Simulation summary

Within r²SCAN shifted to the HSE06 gap, cesium aluminum tungstate (No. 164) is found to have an ordinary index no at 589 nm (E ⊥ c) of 1.75 and a nc(589 nm) of 1.79.

MgZr6Zn (P4/mmm) was studied in r2SCAN, where its ε2 at 0.5 eV excluding the intraband (Drude) term equals 77, its ε2 at 0.75 eV excluding the intraband (Drude) term equals 61, its ε2 at 1 eV excluding the intraband (Drude) term equals 55, its ε2 at 1.25 eV excluding the intraband (Drude) term equals 44, its ε2 at 1.5 eV excluding the intraband (Drude) term equals 31 and its ε2 at 2 eV excluding the intraband (Drude) term equals 21.

Within r2SCAN, TaZr3Sc4N8 (No. 166) is found to have a wavelength of the dip in R(λ) of 470 nm and a reflectance at the dip of 5 %.

Within r2SCAN, Ag2BaSiS4 (No. 23) is found to have an average net Bader charge per Ag atom of 0.39 e, an average net Bader charge per Ba atom of 1.54 e, an average net Bader charge per Si atom of 2.69 e and an average net Bader charge per S atom of -1.25 e.

Within r2SCAN, K3SnHF8 (No. 15) is found to have a band gap pressure coefficient of 60.6 meV/GPa, a calculated slope of Eg versus the natural logarithm of volume of -1.51 eV, a calculated change in the smallest direct energy gap per unit volumetric strain of -1.50 eV and a bulk modulus of 25.0 GPa.

Within r²SCAN+U, CoCaBaO4 (No. 11) is found to have an average net Bader charge per Ba atom of 1.61 e, an average net Bader charge per Ca atom of 1.59 e, an average net Bader charge per Co atom of 1.65 e and an average net Bader charge per O atom of -1.21 e.

Within r²SCAN+U shifted to the HSE06 gap, TaZrMnO6 (No. 102) is found to have an ordinary index no at 589 nm (E ⊥ c) of 2.16 and a nc(589 nm) of 2.37.

Am2Zr2O7 (Fd-3m) was studied in r²SCAN shifted to the HSE06 gap, where its refractive index in the long-wavelength limit equals 2.09, its electronic dielectric constant equals 4.37, its n(589 nm) equals 2.16, its Abbe no. equals 17, its energy at which direct absorption first reaches 1 per micrometre equals 3.15 eV and its calculated onset energy in excess of the band gap Eg equals 0.20 eV.